DFT results

## LiAg2BiCl6 [R3]
CAM-B3LYP results
theoretical band gap: 7.18 eV